| Compound | System | Method | Remark | Ti 2p3/2 initial-state shift vs. the substrate line [eV] |
|---|---|---|---|---|
| bare anatase TiO2(101) | surface Ti atom (bonded to 4 O, and to N of the adsorbate; 0.9 Å below the adsorbate-free surface's top heavy atom) beside the adsorbed product of the step Hf(NMe2)3* → Hf(NMe2)2* + NMe2* (earlier: Hf(NMe2)4 dissociates at its bond to NMe2), coverage 0.86 per nm² | r²SCAN ΔSCF on r²SCAN+rVV10 geometries | its lab check passed, but had no case like this; the product may have lower forms; less sure for a transition metal in a compound | -0.86 |